DFT results

Crystal, Symmetry, Theory, Formation energy [eV atom⁻¹], observed
Cr2AlC MAX phase, P63/mmc, revTPSS, -0.2, -
hexagonal Th7Rh3, P6_3mc, PBE0, -0.7, "formation enthalpy -757.3 kJ/mol (hexagonal, 298 K)"